Computed values

Crystal, Symmetry, Method, Remark, Top optical phonon [cm-1]
BiScO4, P2/c, r2SCAN, without LO-TO splitting, 674
Ba2LaTaO6, R-3, r2SCAN, without LO-TO splitting, 785